First-principles data

AlIn2Ga9Se3S9 (space group P31m) by r2SCANh (remark: doubtful: it includes the strain energy of another functional's geometry) -> mixing enthalpy with respect to P3m1 InGa3SeS3 and P3m1 AlGa3SeS3 -7.478 meV per atom